First-principles data

formula & space group & system & theory & DOS within ~0.4 eV of EF [states/eV per atom] \\
\hline
monoclinic Cu2I3 & Cc & zinc atom occupying a copper lattice site (Zn_{Cu}) (site 2 of 2), 1 in 12 & r²SCAN & 0.804 \\
beta-MoGe2 & I4/mmm & Pb substituting for Mo, 11.1% Pb & GGA-PBEsol & 0.325 \\